DFT results

Crystal & Space group & Theory & Mean distance from the Ti site to its 15 nearest neighbours [Å] \\
\hline
HfZrTi2Si2 & Cm & r2SCAN meta-GGA & 3.091 \\